Computed values

compound; space group; case; functional; work function Φ [eV]
Mo₂GeSi; P-6m2; (11-23) slab; r²SCAN; 4.19
TiV₂B₂N; Pmmn; (001) slab; r²SCAN; 3.30